First-principles data

Task: estimate the HSE result for Zn₉Ni₂Au in P4/mmm.
Answer: density of states N(E) averaged over approximately EF ± 0.4 eV 0.227 states/eV per atom

Task: estimate the HSE result for Ir₃PtPd₃Al in C2/c (on the lattice of Ni3PtPd3Al).
Answer: calculated bandgap energy 0.0 eV

Q: What does r²SCAN give for Ga6IrTeSe in P-6?
A: The energy relative to the ordered P6̄2c structure is 5.259 meV per atom.

Task: estimate the GGA-PBEsol result for L12 FePd₃ in Pm3̄m (-0.8% uniaxial strain along [110]).
Answer: magnetization M 1.1 Bohr magnetons per atom
Measurements on unstrained FePd3 (Cu3Au type, Pm-3m) find a saturation moment per atom of 1 μB (approximate value).

Q: What does HSE06+D3(BJ) give for Hf2VSe4Te2 in C2/m (at 3 GPa)?
A: The magnetization M is 0.2 Bohr magnetons per atom.

Q: What does AM05 give for Nb₆GaPt in Pm3̄?
A: The average volume per atom is 17 Å^3/atom.

Q: What does BLYP give for Ca3Hf2Te7 in I4/mmm (remark: doubtful: it includes the strain energy of another functional's geometry)?
A: The heat of formation is -1.0 eV/atom.

Q: What does optB88-vdW give for TiPtSe₄ in P3̄m1?
A: The density of states N(E) averaged over approximately EF ± 0.4 eV is 0.329 states/eV per atom.